orthorhombic SrCaPb (space group No. 62)
functional: r2SCAN+rVV10
enthalpy of formation: -0.76 eV per atom

orthorhombic CuGe2P3 (space group No. 44)
functional: r²SCAN
enthalpy of formation: -0.14 eV per atom

tetragonal BaZnSbAs (space group No. 129)
functional: GGA-PBE
enthalpy of formation: -0.70 eV per atom

tetragonal K2Hg(NO3)4 (space group No. 114), without spin polarization
functional: r2SCANh
enthalpy of formation: -0.66 eV per atom

monoclinic LiY2TeBr5 (space group No. 6)
functional: rev-vdW-DF2
enthalpy of formation: -1.70 eV per atom

monoclinic CaCO2(SO4) (space group No. 15)
functional: r²SCAN
enthalpy of formation: -1.99 eV per atom

trigonal MnPd2F6 (space group No. 162)
functional: r2SCAN+U
enthalpy of formation: -1.92 eV per atom

orthorhombic SrCaInN (space group No. 63)
functional: r²SCAN
enthalpy of formation: -0.77 eV per atom

rhombohedral Cs3Ag3Bi2 (space group No. 166)
functional: GGA-PBE
enthalpy of formation: -0.28 eV per atom

LiScSi2O6 (space group P21/c)
functional: r²SCAN
enthalpy of formation: -3.17 eV per atom

NaInF4 (space group P1)
functional: r²SCAN
enthalpy of formation: -2.87 eV per atom

hexagonal LiNiBe5 (space group No. 187)
functional: r²SCAN
enthalpy of formation: -0.09 eV per atom

CeOF2 (space group P63/mmc)
functional: r2SCAN+rVV10
enthalpy of formation: -3.93 eV per atom

LiEuSb (space group P-6m2)
functional: r²SCAN
enthalpy of formation: -1.00 eV per atom

trigonal WIrB6 (space group No. 156), without spin polarization
functional: r²SCAN
enthalpy of formation: -0.14 eV per atom

orthorhombic lithium hydrogen selenide (space group No. 40)
functional: r2SCAN+rVV10
enthalpy of formation: -0.73 eV per atom